[optPBE-vdW] In₃Se₂SF₃ (R32, No. 155): volume per atom = 19.3 Å^3/atom